DFT results

* Ta4N5 (I4/m, #87), interstitial Ga (Ga_i): RPBE on r2SCAN geometries (remark: not checked against measurements) heat of solution of Ga from bulk gallium 3.39 eV
* (101)-oriented alpha-cristobalite SiO2 with 4.9 Q3 Si-OH surface sites per nm², band of the rock of CH3 bonded to C (the lower in wavenumber of 2 such; 4 modes per cell) at the reacting site after the step O-H* + Ru(EtCp)(dmpd) → O-Ru(dmpd)* + EtCpH (dmpd = 2,4-dimethylpentadienyl), 1.6 nm² surface cell: r2SCAN+rVV10 (remark: not checked against measurements; the product may have lower forms) IR band intensity per simulation cell (electric field along the surface normal) 45 km/mol
* (111) surface of SrF2, reaction Sr* + 2 F* + 2 Ga(NMe2)3(g) → Sr vacancy + Sr(NMe2)2(g) + 2 GaF(NMe2)2(g) at a top Sr atom (originally bonded to 7 F), 1.29 nm² supercell: rev-vdW-DF2//r2SCAN+rVV10 (remark: r2SCAN+rVV10 missed its lab check on which materials etch) net reaction energy per atom removed 8.14 eV
* TiI4* + SiCl3* → TiI3* + SiCl3I* over Si-terminated C49 TiSi2(021), with the axes ordered a < c < b: optB88-vdW//rev-vdW-DF2 (remark: the same calculation in rev-vdW-DF2 missed its lab check; the surface itself rearranges; the barrier may be too low, as DFT didn't follow the whole path) activation energy relative to the separately adsorbed reactants 1.50 eV